Simulation summary

| crystal | symmetry | case | functional | remark | result |
|---|---|---|---|---|---|
| rhombohedral Hf2ZrS3Se3 | No. 146 | Bi_{Zr}, 1 in every 4 substituted | hybrid DFT (HSE06) | - | theoretical widest gap near the Fermi level 1.639 eV; theoretical gap between filled and empty levels 0.000 eV |
| trigonal CaScPt2Ga2 | No. 164 | Hf_{Sc}, 1 in every 6 substituted | TM | - | density of states within about 0.4 eV of the Fermi level 0.579 states/eV per atom |
| MgV2O4 | I41/amd | Sb substituting for V, 1 in 8 | WC | - | density of states within about 0.4 eV of the Fermi level 0.493 states/eV per atom; spin polarisation near the Fermi level -4.46 %; net spin moment of the cell 2.089 μB; largest spin moment on one atom 1.849 μB |
| TiNi2Cu | Pmmn | - | optPBE-vdW | doubtful: it includes the strain energy of another functional's geometry | formation energy -0.34 eV per atom |
| Ir2CoZn | - | (110) thin film, with a thickness of about 8 Å | DFT (r2SCAN) | - | density of states within about 0.2 eV of the Fermi level 0.825 states/eV per atom; spin polarisation near the Fermi level -19.72 %; largest spin moment on one atom 2.001 μB |
| SnTe5 | P2/m | - | PET-MAD-S 1.6 (machine-learned potential) | - | volume 32.9 Å³ per atom |
| orthorhombic WRuO4 | No. 65 | - | DFT-LDA | doubtful: it includes the strain energy of another functional's geometry | formation energy -1.87 eV per atom |
| (10-10) hexagonal ZrCoZn surface | No. 189 | 5.9 Å thin film | MACE-MPA-0 (machine-learned potential) | - | surface energy 1.96 J/m² |
| monoclinic In3Ga3SSe5 | No. 8 | 2D sheet, 2 layers thick | HSE06+D3 | - | theoretical smallest direct gap 2.146 eV |
| W3MoS4Se2Te2 | P3m1 | neutral Mo vacancy, 48-atom cell | SCAN+rVV10 | doubtful: the moment doesn't fit the electron count, so bands are partly filled on this k-mesh | net spin moment of the cell 1.599 μB; largest spin moment on one atom 0.345 μB |
| (10-11) rhombohedral W6Ni7 surface | No. 166 | 8.0 Å thin film | DFT (PBEsol) | - | density of states within about 0.2 eV of the Fermi level 1.120 states/eV per atom |
| cubic Sc4Ru7Ge6 | No. 229 | - | r2SCAN+SOC | - | density of states within about 0.4 eV of the Fermi level 0.706 states/eV per atom |